Formula	Symmetry	Theory	cv at 298 K [J/g·K]
CuAu-ordered AlGaN2	-	r2SCAN	0.518
Ruddlesden–Popper TiPrNaO4	-	r2SCAN	0.507
Fe2SiO4	R-3	r2SCAN+U	0.615
GaI3O9	P63	r2SCAN	0.415